Calculated properties

Formula	Symmetry	Case	Method	Result
MgNiP2O7	C2	(110) surface	the study of adsorption in HSE06 (starting from r2SCAN's structures)	ΔE_ads(CO) at the HSE06 level -0.52 eV
LiMg₁₄Ni₄TcO₂₀ (001)	P2₁/m	-	the study of adsorption in HSE06 (starting from r2SCAN's structures)	ΔE_ads(CO) at the HSE06 level -1.19 eV; ΔE_ads(H₂O) at the HSE06 level -0.55 eV; E_ads(CO) − E_ads(H₂O) (HSE06) -0.64 eV
Lu₂Te₃ (001)	Fddd	-	the study of adsorption in HSE06 (starting from r2SCAN's structures)	ΔE_ads(CO) at the HSE06 level -0.52 eV
Al₄RhF₁₅ (112̄0)	R3̄c	-	the study of adsorption in HSE06 (starting from r2SCAN's structures)	ΔE_ads(CO) at the HSE06 level -2.39 eV
CaSc₂Te₄ (100)	Pnma	-	the study of adsorption in HSE06 (starting from r2SCAN's structures)	ΔE_ads(CO) at the HSE06 level -0.53 eV
MgCoFeO₄ (110)	Imma	-	the study of adsorption in HSE06 (starting from r2SCAN's structures)	ΔE_ads(CO) at the HSE06 level -1.09 eV; ΔE_ads(H₂O) at the HSE06 level -0.85 eV; E_ads(CO) − E_ads(H₂O) (HSE06) -0.24 eV
Ni5OF8	C2/m	(10-1) surface	the study of adsorption in HSE06 (starting from r2SCAN's structures)	ΔE_ads(CO) at the HSE06 level -0.60 eV
SrCa₂GeI₂ (010)	Fddd	slab: large	the study of adsorption in HSE06 (starting from r2SCAN+rVV10's structures)	ΔE_ads(CO) at the HSE06 level -0.61 eV
Mg₂HfTiN₄ (111)	P2/m	slab: large	the study of adsorption in HSE06 (starting from r2SCAN+rVV10's structures)	ΔE_ads(CO) at the HSE06 level -0.74 eV
stannite-type CuZn₂GaS₄ (102)	-	slab: large	the study of adsorption in HSE06 (starting from r2SCAN's structures)	ΔE_ads(CO) at the HSE06 level -0.53 eV
Ag₂MoO₄ (010)	Pnma	slab: large	the study of adsorption in HSE06 (starting from r2SCAN+rVV10's structures)	ΔE_ads(CO) at the HSE06 level -0.80 eV
NbF4	I4/mmm	(001) surface	the study of adsorption in HSE06 (starting from r2SCAN+rVV10's structures)	ΔE_ads(CO) at the HSE06 level 0.03 eV
Ac₂MgHfTe₆ (102)	P2₁/c	-	the study of adsorption in HSE06 (starting from r2SCAN+rVV10's structures)	ΔE_ads(CO) at the HSE06 level -0.75 eV
Sr₃Ga₂O₆ (001)	I4/mmm	slab: large	the study of adsorption in HSE06 (starting from r2SCAN's structures)	ΔE_ads(CO) at the HSE06 level -0.14 eV
AgHfSbSe₄ (100)	P4₁22	slab: large	the study of adsorption in HSE06 (starting from r2SCAN's structures)	ΔE_ads(CO) at the HSE06 level -0.39 eV
BaHfSe₃ (100)	Pnma	slab: large	the study of adsorption in HSE06 (starting from r2SCAN+rVV10's structures)	ΔE_ads(CO) at the HSE06 level -0.63 eV
sulvanite-type Cu₃TaS₄ (100)	-	slab: large	the study of adsorption in HSE06 (starting from r2SCAN's structures)	ΔE_ads(CO) at the HSE06 level -1.33 eV
CuMg2InW4O16	P2/c	(010) surface	the study of adsorption in HSE06 (starting from r2SCAN's structures)	ΔE_ads(CO) at the HSE06 level -0.72 eV
PSeBr (101̄)	P2₁/c	-	the study of adsorption in HSE06 (starting from r2SCAN+rVV10's structures)	ΔE_ads(CO) at the HSE06 level -0.01 eV
HgAl₂S₄ (110)	I4̄2m	slab: large	the study of adsorption in HSE06 (starting from r2SCAN+rVV10's structures)	ΔE_ads(CO) at the HSE06 level -0.07 eV
Ni₂Mo₃O₈ (112̄0)	P6₃mc	slab: large	the study of adsorption in HSE06 (starting from r2SCAN+rVV10's structures)	ΔE_ads(CO) at the HSE06 level -0.51 eV
Ag2AlBSe4	I-4	(110) surface	the study of adsorption in HSE06 (starting from r2SCAN's structures)	ΔE_ads(CO) at the HSE06 level -1.23 eV
LiCuZnSiS₄ (110)	I4̄	slab: large	the study of adsorption in HSE06 (starting from r2SCAN's structures)	ΔE_ads(CO) at the HSE06 level -0.59 eV
CuFeS₂ (001)	P4̄m2	slab: large	the study of adsorption in HSE06 (starting from r2SCAN's structures)	ΔE_ads(CO) at the HSE06 level 0.19 eV
AgAlHfSe₄ (110)	P4₁22	slab: large	the study of adsorption in HSE06 (starting from r2SCAN's structures)	ΔE_ads(CO) at the HSE06 level -0.71 eV
YAgHfSe₄ (110)	P4₁22	slab: large	the study of adsorption in HSE06 (starting from r2SCAN's structures)	ΔE_ads(CO) at the HSE06 level -0.61 eV
Co(SCN)₂ (001)	C2/m	-	the study of adsorption in HSE06 (starting from r2SCAN+rVV10's structures)	ΔE_ads(CO) at the HSE06 level 0.00 eV
BeZnP₄ (110)	P4₃	-	the study of adsorption in HSE06 (starting from r2SCAN's structures)	ΔE_ads(CO) at the HSE06 level -0.74 eV
PdGaOsAsTe₂ (100)	P2₁/c	slab: large	the study of adsorption in HSE06 (starting from r2SCAN's structures)	ΔE_ads(CO) at the HSE06 level -0.67 eV
zinc-blende GeSi (110)	-	slab: large	the study of adsorption in HSE06 (starting from r2SCAN's structures)	ΔE_ads(CO) at the HSE06 level -0.86 eV
SmTiO₂N (010)	Pmn2₁	-	the study of adsorption in HSE06 (starting from r2SCAN's structures)	ΔE_ads(CO) at the HSE06 level -0.81 eV
La4Pd2ThTe8	C2	(10-1) surface	the study of adsorption in HSE06 (starting from r2SCAN+rVV10's structures)	ΔE_ads(CO) at the HSE06 level -0.35 eV